First-principles data

| Crystal | System | Theory | Remark | Intrinsic Ec from the steepest slope of the path (forward) [MV/cm] | Intrinsic switching field from the maximum slope of the energy path, backward [MV/cm] |
|---|---|---|---|---|---|
| polar orthorhombic (Pca21) HfO2 with In on 12.5% of the cation sites and Ta on 12.5% of the cation sites | stress-free, one quasi-random Hf24In4Ta4O64 cell, uniform polarization reversal with the polar and spacer layers swapping roles | PBEsol | the same calculation in r2SCAN+rVV10 missed its lab check; real films switch at far lower fields | 14.9 | 14.0 |
| polar Pca2₁ phase of ZrO2 with 12.5 cat.% Ga and compensating vacancies on 3.12% of O sites | no applied stress, one quasirandom Zr28Ga4O62 supercell, single-domain homogeneous reversal, Pbcm-mediated, O crossing from one side of the cation planes to the other | r2SCAN | the same calculation in r2SCAN+rVV10 missed its lab check; the polar phase is strongly distorted; includes an atom's hop to another site; real films switch at far lower fields | 16.7 | 14.1 |
| polar orthorhombic (Pca21) Hf0.5Zr0.5O2 with Gd on 6.25% of the cation sites and compensating vacancies on 1.56% of the O sites | (111) film at +1% biaxial strain, one quasi-random Hf15Zr15Gd2O63 cell, uniform polarization reversal with the polar and spacer layers swapping roles | r2SCAN+rVV10 | this method missed its lab check; real films switch at far lower fields | 9.8 | 6.7 |
| wz-Al0.75Sc0.25N with Zr and compensating vacancies on 12.5% and 4.17% of the cation lattice sites, respectively | zero stress, single Al28Sc12Zr6N48 SQS, homogeneous polarization switching via the nonpolar h-BN-like phase | PBEsol | the same calculation in r2SCAN+rVV10 missed its lab check; real films switch at far lower fields | 6.5 | 4.9 |
| cerium-doped Hf0.5Zr0.5O2 in the polar Pca2_1 phase, Ce on 12.5% of cation sites | at zero stress, one Hf14Zr14Ce4O64 SQS realization, spatially uniform switching, roles of polar and spacer layers exchanged | r2SCAN | the same calculation in r2SCAN+rVV10 missed its lab check; another path to the same state is lower; real films switch at far lower fields | 11.3 | 10.6 |
| charge-compensated Nb-doped polar orthorhombic ZrO2 (Pca2_1) with Nb on 12.5% and vacancies on 3.12% of the cation sites | no applied stress, one quasirandom Zr27Nb4O64 supercell, single-domain homogeneous reversal, Pbcm-mediated, O crossing from one side of the cation planes to the other | LDA | the same calculation in r2SCAN+rVV10 missed its lab check; real films switch at far lower fields | 16.4 | 18.0 |
| polar orthorhombic (Pca21) HfO2 | (111) film at -1% biaxial strain, uniform polarization reversal through the tetragonal structure | LDA | the same calculation in r2SCAN+rVV10 missed its lab check; real films switch at far lower fields | 18.8 | 18.8 |
| polar Pca2₁ phase of Hf0.5Zr0.5O2 with 6.25 cat.% Ga and compensating vacancies on 1.56% of O sites | (111) epitaxial film, biaxial strain of -1%, alloy modelled by one Hf15Zr15Ga2O63 SQS, spatially uniform switching by oxygen transit through the metal planes, via Pbcm | LDA | the same calculation in r2SCAN+rVV10 missed its lab check; real films switch at far lower fields | 16.5 | 15.3 |
| polar Pca2₁ phase of HfO2 with 6.25 cat.% Sm and compensating vacancies on 1.56% of O sites | at zero stress, one Hf30Sm2O63 SQS realization, spatially uniform switching, roles of polar and spacer layers exchanged | r2SCAN | the same calculation in r2SCAN+rVV10 missed its lab check; another path to the same state is lower; real films switch at far lower fields | 12.9 | 10.4 |
| Hf0.5Zr0.5O2 (polar orthorhombic, Pca2_1) co-doped with Al on 6.25% and Ga on 6.25% of cation sites, with charge-compensating vacancies on 3.12% of the O sublattice | no applied stress, one quasirandom Hf14Zr14Al2Ga2O62 supercell, single-domain homogeneous reversal, Pbcm-mediated, O crossing from one side of the cation planes to the other | r2SCAN+rVV10 | this method missed its lab check; the polar phase is strongly distorted; includes an atom's hop to another site; real films switch at far lower fields | 23.7 | 13.5 |
| ZrO2:(La,Ta) in the polar Pca2₁ phase, on 12.5% and 12.5% of cation sites respectively | stress-free, one Zr24La4Ta4O64 SQS, homogeneous ferroelectric reversal along the tetragonal-mediated path | r2SCAN+rVV10 | this method missed its lab check; the polar phase is strongly distorted; real films switch at far lower fields | 6.2 | 7.3 |
| polar Pca2₁ phase of Hf0.5Zr0.5O2 with 6.25 cat.% La and compensating vacancies on 1.56% of O sites | (111) epitaxial film, biaxial strain of +1%, alloy modelled by one Hf15Zr15La2O63 SQS, spatially uniform switching by oxygen transit through the metal planes, via Pbcm | LDA | the same calculation in r2SCAN+rVV10 missed its lab check; real films switch at far lower fields | 18.8 | 17.3 |
| ZrO2:(La,Ta) in the polar Pca2₁ phase, on 3.12% and 3.12% of cation sites respectively | at zero stress, one Zr30LaTaO64 SQS realization, spatially uniform switching, roles of polar and spacer layers exchanged | r2SCAN+rVV10 | this method missed its lab check; the saddle didn't fully converge; another path to the same state is lower; real films switch at far lower fields | 13.5 | 13.6 |
| HfO2:Zr in the polar orthorhombic phase at 25% cation substitution, the dopants filling adjacent (100) cation planes in turn | zero stress, Hf24Zr8O64 supercell, homogeneous switching with the polar and spacer layers exchanging roles | r2SCAN | the same calculation in r2SCAN+rVV10 missed its lab check; another path to the same state is lower; real films switch at far lower fields | 15.3 | 15.2 |
| wurtzite AlN alloyed with Y at 33.3% of the cation sites | zero stress, single Al32Y16N48 SQS, homogeneous polarization switching via the nonpolar h-BN-like phase | LDA | the same calculation in r2SCAN+rVV10 missed its lab check; real films switch at far lower fields | 19.8 | 21.2 |
| HfO2:(La,Nb) in the polar Pca2₁ phase, on 3.12% and 3.12% of cation sites respectively | stress-free, one Hf30LaNbO64 SQS, homogeneous ferroelectric reversal along the tetragonal-mediated path | LDA | the same calculation in r2SCAN+rVV10 missed its lab check; real films switch at far lower fields | 16.9 | 16.7 |
| polar Pca2₁ phase of Hf0.5Zr0.5O2 with 6.25 cat.% Pb and compensating vacancies on 3.12% of O sites | at zero stress, one Hf15Zr15Pb2O62 SQS realization, spatially uniform switching, roles of polar and spacer layers exchanged | LDA | the same calculation in r2SCAN+rVV10 missed its lab check; real films switch at far lower fields | 10.6 | 2.1 |
| titanium-doped HfO2 in the polar Pca2_1 phase, Ti on 6.25% of cation sites | (001) film, -3% biaxial strain, Hf30Ti2O64 SQS cell, homogeneous polarization switching via the tetragonal phase | LDA | the same calculation in r2SCAN+rVV10 missed its lab check; the tetragonal structure is no minimum here, so the path may pass by others; real films switch at far lower fields | 20.8 | 20.7 |
| ZrO2:(In,Nb) in the polar Pca2₁ phase, on 3.12% and 3.12% of cation sites respectively | stress-free, one Zr30InNbO64 SQS, homogeneous ferroelectric reversal along the tetragonal-mediated path | r2SCAN+rVV10 | this method missed its lab check; real films switch at far lower fields | 10.2 | 10.5 |
| wurtzite AlN alloyed with Sc at 8.33% of the cation sites | zero stress, single Al44Sc4N48 SQS, homogeneous polarization switching via the nonpolar h-BN-like phase | PBEsol | the same calculation in r2SCAN+rVV10 missed its lab check; real films switch at far lower fields | 22.1 | 22.1 |
| wurtzite Al0.67Sc0.33N alloyed with Gd at 8.33% of the cation sites | zero stress, single Al28Sc16Gd4N48 SQS, homogeneous polarization switching via the nonpolar h-BN-like phase | PBEsol | the same calculation in r2SCAN+rVV10 missed its lab check; real films switch at far lower fields | 10.2 | 10.4 |
| polar Pca2₁ phase of Hf0.5Zr0.5O2 with 12.5 cat.% Ga and compensating vacancies on 3.12% of O sites | no applied stress, one quasirandom Hf14Zr14Ga4O62 supercell, single-domain homogeneous reversal, Pbcm-mediated, O crossing from one side of the cation planes to the other | LDA | the same calculation in r2SCAN+rVV10 missed its lab check; includes an atom's hop to another site; real films switch at far lower fields | 16.6 | 13.9 |
| wurtzite AlN with Mg on 16.7% of the cation sites and V on 8.33% of the cation sites | stress-free, one quasi-random Al36Mg8V4N48 cell, uniform polarization reversal through the layered hexagonal structure | LDA | the same calculation in r2SCAN+rVV10 missed its lab check; real films switch at far lower fields | 19.1 | 18.1 |
| polar orthorhombic (Pca21) HfO2 with Al on 12.5% of the cation sites and compensating vacancies on 3.12% of the O sites, with the dopants filling adjacent cation planes in turn, normal to the polar phase's b axis | zero stress, Hf28Al4O62 supercell, homogeneous switching with the polar and spacer layers exchanging roles | r2SCAN+rVV10 | this method missed its lab check; includes an atom's hop to another site; another path to the same state is lower; real films switch at far lower fields | 12.8 | 11.8 |